DFT results

formula & space group & system & method & remark & result \\
\hline
cubic Ti3Ga2O & P4132 & Al_Ga center, site fraction 1/8 & OFR2 & doubtful: it includes the strain energy of another functional's geometry & energy of substitution 0.02 eV \\
tetragonal Na3BrI2 & I4/mmm & - & DFT-PBEsol & - & C33 37.88 GPa; C44 7.52 GPa; isotropic Poisson ratio (VRH) 0.268; polycrystalline P-wave velocity 2.933 km s⁻¹; polycrystalline transverse sound velocity 1.651 km s⁻¹; elastic Debye temperature θD 174.6 K \\
V2GaC & P63/mmc & Nb substituting for V, 1 in 16 & hybrid DFT (HSE06) & - & density of states N(E) averaged over approximately EF ± 0.4 eV 0.402 states/eV per atom \\
Ta2AlC MAX phase & P63/mmc & Cd_Al center, site fraction 1/8 & DFT (r2SCAN) & - & density of states N(E) averaged over approximately EF ± 0.4 eV 0.304 states/eV per atom \\